monoclinic Nb3Ti5C4 (Cm), neutral missing C atom (v_{C}) (site 3 of 3), 24-atom cell, from the pure elements
functional: PBEsol
formation enthalpy: 2.68 eV

YPtPdIn (P63mc), neutral Pt vacancy, 32-atom cell, from the pure elements
functional: optB88-vdW
remark: doubtful: it includes the strain energy of another functional's geometry
formation enthalpy: 1.99 eV